Task: estimate the HSE06 ΔSCF on r2SCAN+rVV10 geometries result for a C atom (in C6H4N3; bonded to H and 2 C; one of 4 alike) of reacted benzotriazole (split into C6H4N3 (on Hf) and H (on O)) on bare monoclinic HfO2(-111) (coverage 0.76 per nm²) (remark: its lab check passed, but had no case like this; other products may be lower).
Answer: C 1s core ionization energy (relative to the vacuum level of the surface with no adsorbate, calibrated using one experimental peak) 289.81 eV

Task: estimate the PBEsol ΔSCF on r2SCAN+rVV10 geometries result for a C atom (in a molecule with no bond to the surface; bonded to 4 C; one of 2 alike) of intact adsorbed 2,2,6,6-tetramethyl-3,5-heptanedione (enol) on β-Si3N4 (0001) with surface densities of 6.0 nm⁻² for NH2 and 6.0 nm⁻² for NH (θ = 0.67 nm⁻²) (remark: its lab check passed, but had no case like this).
Answer: C 1s core ionization energy (relative to the vacuum level of the surface with no adsorbate, calibrated using one experimental peak) 290.03 eV

Q: What does HSE06 ΔSCF on r2SCAN+rVV10 geometries give for a C atom (in C5H7O2; bonded to H and 2 C) of reacted acetylacetone (enol) (split into C5H7O2 (on Al) and H (on O)) on pristine (1-102) facet of α-phase Al2O3 (θ = 0.82 nm⁻²) (remark: other products may be lower)?
A: The C 1s core ionization energy (relative to the vacuum level of the surface with no adsorbate, calibrated using one experimental peak) is 289.59 eV.

Task: estimate the r2SCAN ΔSCF on r2SCAN+rVV10 geometries result for a C atom (bonded to 2 H, C and S) of intact adsorbed HexSH on hydroxylated anatase TiO2(001), with 4.7 terminal OH per nm² (coverage 0.78 per nm²) (remark: its lab check passed, but had no case like this; the real surface's full reconstruction is left out).
Answer: C 1s core ionization energy (relative to the vacuum level of the surface with no adsorbate, calibrated using one experimental peak) 290.91 eV

Task: estimate the PBEsol ΔSCF on r2SCAN+rVV10 geometries result for a C atom (bonded to H and 2 C, and to Si of the surface) of intact adsorbed RuCp2 on bare C54-TiSi2(001) (coverage 0.64 per nm²) (remark: its lab check passed, but had no case like this; the thin slab distorts; the surface is metastable, as it has a lower form; partly dissociated, with a bond stretched by over 18%; a bond of the surface opens).
Answer: C 1s core-level binding energy relative to E_F (calibrated against one experimental peak) 284.30 eV

Q: What does r2SCAN ΔSCF on r2SCAN+rVV10 geometries give for a C atom (bonded to N and 3 C; one of 2 alike) of intact adsorbed Mo(NtBu)2(NMe2)2 on amorphous SiO2 with 4.1 F per nm² (coverage 0.69 per nm²) (remark: its lab check passed, but had no case like this; one small patch, and a learned potential made the glass; the surface is metastable, as it has a lower form)?
A: The C 1s core ionization energy (relative to the vacuum level of the surface with no adsorbate, calibrated using one experimental peak) is 291.77 eV.

Q: What does PBEsol ΔSCF on r2SCAN+rVV10 geometries give for a C atom (bonded to H, 2 C and Hf; one of 5 alike) of intact adsorbed HfCp(NMe2)3 on Si(100)-(2×1):F with F–Si–Si–F dimers (θ = 0.85 nm⁻²) (remark: its lab check passed, but had no case like this; partly dissociated, with a bond stretched by over 18%; at best metastable, as a reacted form is lower)?
A: The C 1s core ionization energy (relative to the vacuum level of the surface with no adsorbate, calibrated using one experimental peak) is 290.60 eV.